Computed values

- bare W(110), O atom (bonded to H and O) of intact adsorbed H2O2, coverage 0.88 per nm²: PBEsol ΔSCF on r2SCAN+rVV10 geometries (remark: its lab check passed, but had no case like this; at best metastable, as a reacted form is lower) O 1s BE (vs. E<sub>F</sub>, one-point calibration to experiment) 531.10 eV
- Si3Ge (P-4m2) with Bi on 3.12% of the Ge sites (3.8×10²⁰ cm⁻³), ordered alloy, periodic array of neutral dopants, at the undoped r2SCAN lattice, no spin-orbit coupling: r2SCAN (remark: not checked against measurements) conduction band edge shift ΔE<sub>c</sub> on doping (lowest split level) -0.127 eV, spectral weight of the lowest level of the split conduction band edge 89 %, shift with doping of the next-to-lowest level of the split conduction band minimum (CBM) 0.253 eV, unfolded spectral weight of the second-lowest component of the split conduction band minimum 7 %
- Ga-Zn-O in the amorphous phase (Ga:Zn at. ratio 5:1), O atom (neighbours Ga at 1.81 Å (which has 4 O), Ga at 1.91 Å (3 O), Zn at 1.94 Å (4 O); 3.16 Å from the defect) at an O vacancy (charge 0; the missing O was bonded to 3 Ga; nearest metals Ga at 1.6 Å, Ga at 1.6 Å, Ga at 2.9 Å, Zn at 3.7 Å and Ga at 3.7 Å): r2SCAN (remark: not checked against measurements; a learned potential made the glass; with the core hole its sign may differ) initial-state contribution to the O 1s binding energy shift from the average over O atoms in the defect-free film -0.62 eV, O 1s BE shift (initial state only, same atom, defective minus pristine) -0.56 eV
- OH-terminated amorphous InGaZnO<sub>4</sub> (6.9 OH nm⁻²), band of the umbrella of CH3 bonded to Sn (3 modes per cell) at the reacting site before the step O-SnMe3* + H2O → O-SnMe2(OH)* + CH4 (earlier: SnMe4 binds at O-H and loses Me as CH4), 1.2 nm² per periodic cell: PBEsol (remark: not checked against measurements; one small patch, and a learned potential made the glass) IR intensity per cell from the dynamic dipole normal to the surface 4.0 km/mol
- gas-phase dissociation ZnMe(iBu) → Zn(iBu) + CH3: CCSD(T)//ωB97X-D3(BJ) (remark: not checked against measurements) 0 K bond dissociation energy 3.16 eV
- Sn-N bond-breaking reaction in wet etching of an oxidized tin nitride surface (modeled as the cluster Sn(OH)<sub>3</sub>-NHSn(OH)<sub>3</sub>) by aqueous H<sub>3</sub>PO<sub>4</sub>, with 3 extra explicit water molecules and 1 M etchant, route where the new group first attaches to the metal: LC-ωPBE-D3(BJ)/SMD//B3LYP-D4 (remark: this method missed its lab check; the change with temperature is unreliable; rough, as its top isn't a saddle; the metal has fewer neighbors than in many solids, so may react far more easily than its film; the metal may hold too few waters; ωB97M-V's barriers on metals are below measured ones; forms with a further bridge, which can be much lower, were left out) log10 k (Eyring, per bond, k in s⁻¹, 80 °C, 1 M etchant) 2.3, log10 k (Eyring, per bond, k in s⁻¹, 160 °C, 1 M etchant) 4.2
- wurtzite GaN doped with 16.7% Cr on the cation sites, fully relaxed Ga<sub>40</sub>Cr<sub>8</sub>N<sub>48</sub> supercell, one special quasi-random structure: r2SCAN+rVV10 mean net Bader charge of Ga 1.66 e, mean net Bader charge of Cr 1.57 e, mean net Bader charge of N -1.65 e
- amorphous multicomponent oxide with In, Ga and Zn cations in a mole ratio of 2:1:1, O atom (bonded to 1 In, 1 Ga and 1 Zn; 3.07 Å from the defect) at an O vacancy (charge +2; the missing O was bonded to 1 In, 2 Ga and 1 Zn; nearest metals In at 1.9 Å, Ga at 2.2 Å, Zn at 2.2 Å, Ga at 2.3 Å and Zn at 2.9 Å): r2SCAN (remark: not checked against measurements; a learned potential made the glass; without the cell's charged background, about 0.2 eV higher per unit of positive charge; with the core hole its sign may differ) initial-state contribution to the O 1s binding energy shift from the average over O atoms in the defect-free film 0.12 eV, O 1s BE shift (initial state only, same atom, defective minus pristine) 0.56 eV
- 5-fold site on the GaF<sub>3</sub>(01-12) surface, reaction Ga* + F* + SiBr4(g) → GaBr* + SiFBr3(g) at a top Ga atom (originally bonded to 5 F), 2.01 nm² slab cell: r2SCAN+rVV10 (remark: not checked against measurements; a state may be metastable) energy of reaction for ligand uptake -0.79 eV
- the aqueous oxidation of the Si-Ge bond of Si(GeH3)(OH)2-GeH3 (a cluster model of SiGe) by HO2⁻, 2 further explicit waters, etchant at 1 mol/L, multistep oxidation: B3LYP-D4/C-PCM (remark: this method missed its lab check; rough, as its top isn't a saddle; ωB97M-V's barriers for Ge and SiGe are far above those from measured etch rates) increase in Gibbs energy at 25 °C across the pair of points setting the barrier in ωB97M-V 36.4 kJ/mol
- polar orthorhombic HfO<sub>2</sub> (space group Pca2<sub>1</sub>, #29), zirconium substituting for hafnium adjacent to silicon substituting for hafnium, C1-symmetric defect with net charge 0: HSE06 at r2SCAN's lattice interatomic distance d_Si–O from the defect Si, averaged over 2 adjacent O atoms 1.747 angstrom
- lone Zr adatom on stepped Al(111) at the B step (triangular microfacet): transition-state theory on r2SCAN+rVV10 (remark: this method missed its lab check on barriers; the adatom is metastable, as it's lower once it enters or rearranges the surface; the prefactor is assumed, and may be tenfold off; only a scale, as the barrier is under 3 kT) step-edge exchange rate per path for adatom descent at 25 °C 1.2e+12 s⁻¹, step-edge exchange rate per path for adatom descent at 100 °C 1.3e+12 s⁻¹, step-edge exchange rate per path for adatom descent at 250 °C 1.5e+12 s⁻¹, step-edge exchange rate per path for adatom descent at 400 °C 1.6e+12 s⁻¹
- monoclinic ZrO2 (space group P21/c), Be on Zr's site, net spin 1 μB at charge -1 and 0 μB at charge -2: HSE06 (remark: it has rearranged away from the named sites; one charge is never the lowest (negative U); the host also self-traps holes; such energies were too low in their lab check) vertical absorption energy for exciting a valence band electron to the defect at charge -1 2.50 eV
- wurtzite AlN with Mg on 25% of the cation sites and Hf on 25% of the cation sites, with the dopants filling whole columns along c, stress-free, Al24Mg12Hf12N48 cell, lowest unconstrained path found for polarization reversal in 48 formula units: LDA (remark: not checked against measurements) polarization reversal barrier 21.5 meV per formula unit
- aqueous cleavage of the Si-Ge bond of SiH-Ge at a corner of a ten-atom cage cut from silicon and capped with H, as on a (111) face, with Si elsewhere (a cluster model of SiGe) by HF2⁻, with 3 extra explicit water molecules and 1 M etchant, via an associative route: ωB97M-V/C-PCM//B3LYP-D4 (remark: this method missed its lab check; rough, as its top isn't a saddle; ωB97M-V's barriers for Ge and SiGe are far above those from measured etch rates) free energy of activation ΔG<sub>act</sub> (25 °C, max. rise from reactants or any prior minimum) 90.7 kJ/mol, log10 k (Eyring, per bond, k in s⁻¹, 25 °C, 1 M etchant) -3.1
- amorphous Ga-Zn oxide (Ga:Zn = 1:2), O atom (bonded to 4 Zn at 1.91 to 2.05 Å), defect-free, quenched sample 3: HSE06 on r2SCAN geometries (remark: such values missed their lab check; a learned potential made the glass) C_Q(¹⁷O) -1.78 MHz